cobalt monosilicide (P2_13, cubic), H at a vacancy trap on the Co sublattice, H coordination: 2 Co + 1 Si | DFT-r2SCAN | H Bader charge: -0.19 e | V_Bader(H): 3.4 Å^3
added hydrogen atom in amorphous W64B20N16, one simulation box, energy maximum along the lowest-barrier percolating route, surrounded by W at 1.74, 1.79 and 1.86 Å | DFT-r2SCAN (remark: a learned potential made the glass) | q_Bader(H): -0.50 e | partial atomic volume Ω_H (rough estimate): 4.6 Å^3 | largest displacement of any host atom (here W): 0.38 Å